Simulation summary

rhombohedral Li2NaInCl6 [R3, No. 146] by MS0 => V/N 21.9 Å3/atom
cubic Na3PSe4 [I-43m] by GGA-PBEsol => V/N 23.6 Å3/atom